Computed values

crystal & symmetry & system & functional & surface formation energy [J m-2] \\
\hline
Br1 In2 P1 & Pmn21, No. 31 & (100)-oriented surface, 6.2 Å thick layer & PBEsol+D3(BJ) & 0.6 \\